compound; case; theory; remark; net s spin on the atom (in its PAW sphere) [electrons]; net p spin on the atom (in its PAW sphere) [electrons]; net d spin on the atom (in its PAW sphere) [electrons]
non-crystalline InGaZnO4; "In atom (neighbours O at 2.08, 2.09, 2.11, 2.17 and 2.28 Å; H at 2.02 Å; nearest metal Ga at 2.99 Å; 2.02 Å from the defect) at an O vacancy holding two H (charge +1; as two H on metals; the missing O was bonded to 3 In and 1 Zn; nearest metals Zn at 1.7 Å, In at 2.3 Å, In at 2.3 Å, In at 2.5 Å and Zn at 3.0 Å)"; LAK on r2SCAN geometries; "a learned potential made the glass; the structure isn't a minimum in HSE06; this form is never the stable one in HSE06"; -0.004; 0.003; 0.010